gas-phase dissociation GeH(vinyl)⁺ (rearranged) → GeH⁺ + C2H3 by ωB97M-V//ωB97X-D3(BJ) (remark: not checked against measurements) → E_diss at 0 K 3.56 eV
gas-phase dissociation Si(OH)3(OEt)⁺ → Si(OH)2(OEt)⁺ + OH by ωB97M-V//ωB97X-D3(BJ) (remark: not checked against measurements) → E_diss at 0 K 2.47 eV
fragmentation pathway [S2F2]⁺ → SSF + [F]⁺ (gas phase), parent molecule: disulfur difluoride by ωB97M-V//ωB97X-D3(BJ) (remark: not checked against measurements) → E_diss at 0 K 10.42 eV
gas-phase dissociation MoCp2Br2⁻ (in loosely held pieces) → MoCp2Br + Br⁻ by ωB97M-V//ωB97X-D3(BJ) (remark: not checked against measurements) → E_diss at 0 K 0.91 eV
gas-phase dissociation YCl3(OMe2)⁻ → YCl2(OMe2) + Cl⁻ by ωB97M-V//ωB97X-D3(BJ) (remark: not checked against measurements) → E_diss at 0 K 2.48 eV
gas-phase dissociation RhMe(CO)2⁺ → Rh(CO)2⁺ + CH3 by ωB97M-V//ωB97X-D3(BJ) (remark: not checked against measurements; a ground state's spin is unsure) → E_diss at 0 K 2.25 eV
fragmentation pathway [HC3N]⁺ → NCCC + [H]⁺ (gas phase), parent molecule: cyanoacetylene by ωB97M-V//ωB97X-D3(BJ) (remark: not checked against measurements) → E_diss at 0 K 7.99 eV
the gas-phase dissociation WO2F⁻ → WOF⁻ + O by ωB97M-V//ωB97X-D3(BJ) (remark: not checked against measurements; a ground state's spin is unsure) → E_diss at 0 K 7.71 eV
gas-phase fragmentation of the loose ion–neutral complex CHF2CF2CH2F⁻ to F⁻ + CHF2CFCH2F, parent molecule: 1,1,2,2,3-pentafluoropropane by ωB97M-V//ωB97X-D3(BJ) (remark: not checked against measurements; the ion is at best metastable) → E_diss at 0 K 1.69 eV
the gas-phase dissociation Mo(CO)2(PMe3)⁺ → Mo(CO)2 + PMe3⁺ by ωB97M-V//ωB97X-D3(BJ) (remark: not checked against measurements; a ground state's spin is unsure) → E_diss at 0 K 3.73 eV
cleavage of free TaCl4(OH)⁺ into TaCl4 and OH with the charge remaining on TaCl4 by ωB97M-V//ωB97X-D3(BJ) (remark: not checked against measurements) → E_diss at 0 K 1.51 eV
gas-phase fragmentation of precursor ion [Ni(CO)3(PH3)]⁻ (a loose complex) to product ion [Ni(CO)3]⁻ by neutral loss of PH3 by ωB97M-V//ωB97X-D3(BJ) (remark: not checked against measurements; the double hybrid and the other functionals disagree) → E_diss at 0 K 0.13 eV